Simulation summary

When AlBr + H → Al + HBr (all species adsorbed on Al-terminated Al3Ti(110)) is calculated with rev-vdW-DF2 (remark: this method missed its lab check; only an estimate, as no saddle converged), the transition-state energy relative to the separately adsorbed reactants is 1.83 eV.

When Mo(NH)(OH)_ads + H_ads → Mo(NH)_ads + H2O_ads on Mo2N(001) (β phase, Mo/N-terminated) is calculated with RPBE//rev-vdW-DF2 (remark: probably too high; only an estimate, as no saddle converged), the transition-state energy relative to the separately adsorbed reactants is 2.47 eV.

We ran rev-vdW-DF2 on the reaction of adsorbed MoO2I2 with adsorbed Al to give adsorbed MoO2I and adsorbed AlI on Mo(321) pre-covered with 5.4 Al atoms per nm² (periodic surface cell of 1.11 square nanometres) (remark: this method missed its lab check on clean surfaces' barriers; it may split as it lands) and found that its transition-state energy relative to the separately adsorbed reactants is 0.16 eV.

We ran rev-vdW-DF2 on *WBr2 + *H → *WBr + *HBr on W(110) (remark: this method missed its lab check; probably too high; only an estimate, as no saddle converged) and found that its transition-state energy relative to the separately adsorbed reactants is 3.06 eV.